Computed values

crystal & space group & functional & result \\
\hline
Sr3VPO8 & R3m & PET-OMAD-S (machine-learned potential) & Voigt–Reuss–Hill shear modulus 41.49 GPa; Young's modulus (Voigt–Reuss–Hill average) 107.6 GPa; maximum zone-centre vibrational frequency of the computational cell 998.5 cm^-1; mixing enthalpy with respect to R$\bar{3}$m Sr$_{3}$V$_{2}$O$_{8}$ and R$\bar{3}$m Sr$_{3}$P$_{2}$O$_{8}$ 6.695 meV atom⁻¹; isotropic Poisson ratio (VRH) 0.297; longitudinal sound velocity v$_{l}$ (polycrystalline) 5.614 km s⁻¹ \\
tetragonal MoGaO$_{4}$ & I4$_{1}$md, tetragonal & MACE-MPA-0 (machine-learned potential) & Voigt–Reuss–Hill shear modulus 78.71 GPa; Young's modulus (Voigt–Reuss–Hill average) 206.6 GPa; c$_{11}$ 329.6 GPa; c$_{12}$ 60.22 GPa; c$_{13}$ 140.8 GPa; c$_{33}$ 318.3 GPa \\
monoclinic In$_{8}$AsP$_{2}$Sb$_{5}$ & Cm, monoclinic & PET-MAD-S 1.6+D3(BJ) (machine-learned potential) & Voigt–Reuss–Hill shear modulus 22.05 GPa; Young's modulus (Voigt–Reuss–Hill average) 57.71 GPa; maximum zone-centre vibrational frequency of the computational cell 302.7 cm^-1; mixing enthalpy with respect to Cm In$_{8}$P$_{3}$Sb$_{5}$ and Cm In$_{8}$As$_{3}$Sb$_{5}$ -0.069 meV atom⁻¹; isotropic Poisson ratio (VRH) 0.309; calculated Vickers hardness (empirical relation) 3.329 GPa \\
Ag2Sn3SiAs6 & P1 & GGA-PBEsol & Voigt–Reuss–Hill shear modulus 21.59 GPa; Young's modulus (Voigt–Reuss–Hill average) 57.73 GPa; maximum zone-centre vibrational frequency of the computational cell 364.3 cm^-1; mixing enthalpy with respect to Cc AgSn$_{2}$As$_{3}$ and Cc AgSi$_{2}$As$_{3}$ 5.997 meV atom⁻¹; isotropic Poisson ratio (VRH) 0.337; longitudinal sound velocity v$_{l}$ (polycrystalline) 3.953 km s⁻¹ \\